First-principles data

| Formula | Space group | System | Method | Minimum O-Mo distance [angstrom] |
|---|---|---|---|---|
| Mo | Im-3m | W-O pair (W on Mo's site and interstitial O), 108-site supercell, 3.54 Å apart, sharing 2 host neighbours, O beside 6 Mo | DFT (r2SCAN) | 1.94 |